Within transition-state theory on r²SCAN+rVV10, MoCl5 adsorbed on a full inhibitor layer of CF3COOH (bound by CF3COOH + OH* → C2O2F3* + H2O; 3.4 per nm²), less one molecule per cell, on amorphous SiO2 surface bearing 4.1 OH groups per nm² (1.45 nm² surface unit cell, gas-phase pressure of 10 Pa) (remark: not checked against measurements; one patch of a glass that a learned potential made; the slab has a lower form; with estimated vibrations) is found to have a log10 θ_eq of the intact molecule at 400 °C, neglecting reactions of -8.1.

Within transition-state theory on r²SCAN+rVV10, WCl5 adsorbed on a full inhibitor layer of acetylacetone (enol) (bound by Hacac + NH2* → C5H7O2* + NH3; 3.4 per nm²), less one molecule per cell, on amorphous Si3N4 with 4.3 NH2 and 4.3 NH per nm² (1.16 nm² cell, gas at 10 Pa) (remark: not checked against measurements; one patch of a glass that a learned potential made; the slab has a lower form; with estimated vibrations) is found to have a log10 θ_eq of the intact molecule at 400 °C, neglecting reactions of -2.1.

HfCl4 adsorbed on bare amorphous HfO2 (1.19 nm² cell, gas at 10 Pa) was studied in transition-state theory on r²SCAN+rVV10 (remark: one patch of a glass that a learned potential made; the adsorbed molecule has a nearly broken bond), where its log10 θ_eq of the intact molecule at 250 °C, neglecting reactions equals 0.0.

Within transition-state theory on r²SCAN+rVV10, bis(ethylcyclopentadienyl)ruthenium adsorbed on a full inhibitor layer of benzotriazole (bound by benzotriazole → C6H5N3*; 1.9 per nm²) on clean (0001) surface of ruthenium (1.57 nm² surface unit cell, gas-phase pressure of 10 Pa) (remark: not checked against measurements; with estimated vibrations) is found to have a log10 θ_eq of the intact molecule at 250 °C, neglecting reactions of -4.1.

WOCl4 adsorbed on clean (110) surface of tungsten (1.13 nm² surface unit cell, gas-phase pressure of 10 Pa) was studied in transition-state theory on rev-vdW-DF2//r²SCAN+rVV10 (remark: this method missed its lab check on desorption; the adsorbed molecule has a nearly broken bond), where its log10 θ_eq of the intact molecule at 250 °C, neglecting reactions equals 0.0.

HfCl4 adsorbed on a full inhibitor layer of acetylacetone (enol) (bound by Hacac + OH* → C5H7O2* + H2O; 3.1 per nm²) on amorphous Ta2O5 surface bearing 4.7 OH groups per nm² (1.27 nm² surface unit cell, gas-phase pressure of 10 Pa) was studied in transition-state theory on rev-vdW-DF2//r²SCAN+rVV10 (remark: not checked against measurements; one patch of a glass that a learned potential made; the slab has a lower form; with estimated vibrations), where its log10 θ_eq of the intact molecule at 250 °C, neglecting reactions equals -0.1.

MoO2Cl2 adsorbed on a full inhibitor layer of benzaldehyde (bound by benzaldehyde → C7H5O* + ½ H2; 2.0 per nm²) on clean (110) surface of molybdenum (1.54 nm² surface unit cell, gas-phase pressure of 10 Pa) was studied in transition-state theory on rev-vdW-DF2//r²SCAN+rVV10 (remark: not checked against measurements; with estimated vibrations), where its log10 θ_eq of the intact molecule at 400 °C, neglecting reactions equals 0.0.

Bis(ethylcyclopentadienyl)ruthenium adsorbed on a full inhibitor layer of benzotriazole (bound by benzotriazole → C6H4N3* + ½ H2; 5.0 per nm²) on TiN(100) (clean surface) (1.78 nm² surface unit cell, gas-phase pressure of 10 Pa) was studied in transition-state theory on r²SCAN+rVV10 (remark: not checked against measurements; with estimated vibrations), where its log10 θ_eq of the intact molecule at 250 °C, neglecting reactions equals -8.6.

HfCl4 adsorbed on a full inhibitor layer of benzenethiol (bound by PhSH → C6H5S* + ½ H2; 5.4 per nm²) on clean (111) surface of copper (1.48 nm² surface unit cell, gas-phase pressure of 10 Pa) was studied in transition-state theory on rev-vdW-DF2//r²SCAN+rVV10 (remark: not checked against measurements; with estimated vibrations), where its log10 θ_eq of the intact molecule at 250 °C, neglecting reactions equals -10.3.

Bis(ethylcyclopentadienyl)ruthenium adsorbed on a full inhibitor layer of (dimethylamino)trimethylsilane (bound by SiMe3(NMe2) + H* → SiC3H9* + C2H7N; 2.7 per nm²), less one molecule per cell, on amorphous Al2O3 surface bearing 7.2 OH groups per nm² (1.11 nm² surface unit cell, gas-phase pressure of 10 Pa) was studied in transition-state theory on ωB97M-V//r²SCAN+rVV10 (remark: not checked against measurements; one patch of a glass that a learned potential made; the slab has a lower form; with estimated vibrations), where its log10 θ_eq of the intact molecule at 250 °C, neglecting reactions equals -4.9.

Within transition-state theory on r²SCAN+rVV10, dicarbonyl(cyclopentadienyl)(ethyl)ruthenium adsorbed on amorphous WO3 with 4.1 OH per nm² (a model of tungsten's native oxide) (1.46 nm² cell, gas at 10 Pa) (remark: not checked against measurements; one patch of a glass that a learned potential made) is found to have a log10 θ_eq of the intact molecule at 250 °C, neglecting reactions of -7.2.

Within transition-state theory on ωB97M-V//r²SCAN+rVV10, SiCl4 adsorbed on (110) face of silicon in which every outermost atom carries one hydrogen atom (1.25 nm² surface unit cell, gas-phase pressure of 10 Pa) (remark: not checked against measurements) is found to have a log10 θ_eq of the intact molecule at 250 °C, neglecting reactions of -8.9.